DFT results

PBE+D3 run on ordered Sn0.25Si0.75O2 (C2, no. 5), neutral missing Si atom (site 2 of 2), 24-atom cell, from the pure elements (remark: doubtful: it includes the strain energy of another functional's geometry) finished: formation energy = 14.91 eV